## low-density a-InGaZnO₄ (ρ = 4.75 g/cm³), Ga atom (neighbours O at 1.82, 1.83 and 1.88 Å; nearest metal In at 3.12 Å; 1.8 Å from the defect) with the most spin in its sphere at an O vacancy holding one H (charge 0; as H on metal; the missing O was bonded to 2 In and 1 Ga; nearest metals Ga at 1.8 Å, In at 2.2 Å, In at 2.4 Å, Ga at 3.3 Å and Zn at 3.3 Å)
r2SCAN results
remark: a learned potential made the glass; it may ionize in a larger cell; this form is never the stable one in HSE06
net s spin on the atom (in its PAW sphere): 0.111 electrons
net p spin on the atom (in its PAW sphere): 0.081 electrons
net d spin on the atom (in its PAW sphere): 0.004 electrons